Calculated properties

| Crystal | Symmetry | Method | Energy of formation [eV per atom] |
|---|---|---|---|
| KSc₃Se₄ | P6₃/mmc, #194 | r2SCAN | -1.84 |